PW91 gives rutile CoF2 a calculated energy gap of 0.50 eV.
HSEsol predicts that CaNiSi2O6 (C2/c) has a calculated energy gap of 5.52 eV.
PBEsol predicts that Mg2Sn2S3Se (Pm) has a calculated energy gap of 0.33 eV.
r2SCAN predicts that LuYAl2O6 (Imm2) has a calculated energy gap of 5.13 eV.